| Compound | Case | Method | Remark | Passivation reaction energy, atom exchange with N2 and O2 molecules, negative for an exothermic reaction, with the Fermi level at mid-gap of amorphous InGaZnO4 [eV] |
|---|---|---|---|---|
| V_O + 2 N (replacing 2 O beside the vacancy) near the a-InGaZnO4/a-SiO2 interface (model no. 2) | 1.2 Å into the a-InGaZnO4 from interface 1 | DFT (r2SCAN) | one site in one model; the defect moves or rebonds away from this site; a nearby site is lower; a lower structure may be missing; includes a wider rearrangement of the stack; not checked against measurements | 6.99 |